First-principles data

Formula & System & Method & Remark & Result \\
\hline
O at an interstitial site in amorphous In-Ga-Zn oxide (In:Ga:Zn = 1:4:1 at. ratio) & at a site where it rests at charge 0 as a peroxide ion, with O bonded to Ga at 1.96 Å, In at 2.28 Å, and O bonded to Ga at 1.97 Å, Ga at 2.11 Å & r²SCAN & a learned potential made the glass; not checked against measurements, and a related check on crystals missed; the RPA puts such levels lower in energy; one site in one model & (−2/0) CTL below the CBM 0.83 eV \\
one N atom replacing one O atom in amorphous In-Ga-Zn oxide (In:Ga:Zn atomic ratio 3:2:1) & at an O site originally bonded to Ga at 1.84 Å, In at 2.08 Å, In at 2.11 Å & HSE06 (relaxed in HSE06) & a learned potential made the glass; not checked against measurements, and a related check on crystals missed; one site in one model & (0/+1) CTL below the CBM 0.54 eV; (−1/0) CTL below the CBM 0.25 eV; (−1/+1) CTL above the VBM 2.13 eV; (0/+1) CTL above the VBM 1.98 eV; (−1/0) CTL above the VBM 2.27 eV \\
interstitial O in a-InGaZnO₄ cooled at a rate of 270 K ps⁻¹ & at a site where it rests at charge 0 as a peroxide ion, with O bonded to Zn at 1.91 Å, Zn at 1.98 Å, and O bonded to Ga at 1.91 Å, Zn at 2.16 Å & HSE06 (relaxed in HSE06) & a learned potential made the glass; not checked against measurements, and a related check on crystals missed; one site in one model & (−1/0) CTL below the CBM 0.68 eV; (−2/−1) CTL below the CBM 1.46 eV; (−2/0) CTL above the VBM 1.60 eV; (−1/0) CTL above the VBM 1.99 eV; (−2/−1) CTL above the VBM 1.21 eV \\
oxygen vacancy in amorphous In–Ga–Zn–O (In:Ga:Zn = 1:3:2) & mean over sites & r²SCAN & a learned potential made the glass; not checked against measurements; the RPA puts such levels lower in energy & (0/+2) CTL below the CBM 0.04 eV; (+2/0) charge transition level below the conduction band minimum, after any downhill hop in each charge state -0.08 eV; thermodynamic +2/0 transition level measured down from the CBM, both charges on a single site 0.12 eV \\
an O vacancy in amorphous In-Ga-Zn oxide (In:Ga:Zn = 1:1:2) & 162-atom sample no. 7 & HISS & a learned potential made the glass; not checked against measurements & E_c − E(+2/0), lowest-energy site for each charge state 0.16 eV \\
ruthenium ad-atom on a free-standing single sheet of hexagonal BN & - & dielectric-dependent range-separated hybrid r²SCAN & the conduction band edge is a weakly bound state; such values missed their lab check & (0/+1) CTL below the CBM 5.13 eV; (−1/0) CTL below the CBM 1.61 eV \\
oxygen vacancy in amorphous In–Ga–Zn–O (In:Ga:Zn = 3:1:1) & 168-atom sample no. 3 & HISS & a learned potential made the glass; not checked against measurements & E_c − E(+2/0), lowest-energy site for each charge state -0.01 eV \\
an interstitial O2 molecule in amorphous In2O3 & at a site beside a void where it rests at charge 0 as a triplet O2 molecule, with O bonded to no metal, and O bonded to no metal & HISS & a learned potential made the glass; not checked against measurements, and a related check on crystals missed; one site in one model & (−1/0) CTL below the CBM 0.08 eV \\